formula, space group, case, theory, result
Ca3Hg2, P4/mbm, -, r2SCAN+rVV10, elongation of the equilibrium shape 1; flatness of the equilibrium shape 1.022; share of the equilibrium shape on its main form of face 33 %; mean surface energy of the equilibrium shape 0.76 J/m²; formation energy of a 5 nm particle -0.338 eV per atom; sphericity of the equilibrium shape 0.97
MgCdSe2, Pna21, -, r2SCAN+rVV10, shear modulus 15 GPa; Young's modulus 42 GPa
SnZrCu2, P63/mmc, (10-11) surface, GGA-PBEsol, surface energy 1.6 J/m²
AlIn7Sc24S48, R3, -, r²SCAN, energy of formation -1.8 eV per atom